Calculated properties

According to r²SCAN with HSE06 band edges, Mg vacancy in Mg4CdS5 (space group I-4m2) (site 4e at 0 0 0.4) (remark: further charges may be stable) has an E(4+/2+) - E_VBM of 0.11 eV, an E_CBM - E(4+/2+) of 3.63 eV, an E(-/2-) - E_VBM of 2.13 eV and an E_CBM - E(-/2-) of 1.61 eV.
According to r²SCAN+rVV10 with HSE06 band edges, a Se-site vacancy (VSe) in tetragonal AgGa2AsSe2 (space group No. 119) (growth conditions giving the lowest defect formation energy) has a formation energy (charge +2, Fermi level at VBM) of 2.18 eV, a formation energy (charge +1, Fermi level at VBM) of 2.39 eV, a formation energy (charge 0, Fermi level at VBM) of 1.68 eV, a formation energy (charge -1, Fermi level at VBM) of 2.31 eV and a formation energy (charge -2, Fermi level at VBM) of 3.33 eV.
At the DFT-HSE06 level, interstitial H in CuAl3As2Se2 (space group P-4m2) shows an E(+/-) - E_VBM of 0.85 eV and an E_CBM - E(+/-) of 1.18 eV.
According to r²SCAN+U, a cubic perovskite RbMnCl3(210) slab (a half-occupied layer of RbCl termination above MnCl2) has a surface energy σ of 0.28 J m-2.
At the DFT-HSE06 level, a random solid solution of Ca0.875Sr0.125V4O9 (space group No. 85) shows a theoretical energy gap of 3.98 eV.
At the DFT-HSE06 level, a trigonal CaMnTeO6(11-21) slab (space group No. 149) (a half-occupied layer of O termination above a half-occupied layer of CaO2, a half-occupied layer of O and MnTe, from the bulk band edges) shows an E_vac − E_VBM of 8.71 eV.
At the r²SCAN on a learned potential's paths level, Sc interstitial migration in orthorhombic Sc5Ge2Te2 (space group No. 64) (path: the easiest that leads in all three directions) shows a 3D migration barrier of 1.36 eV.
At the DFT-r2SCAN level, an Y2Hf2O7 pyrochlore(110) slab (a half-occupied layer of O termination above a half-occupied layer of YHf, a half-occupied layer of O and YHfO3, from the bulk band edges) shows an E_vac − E_CBM of 2.15 eV.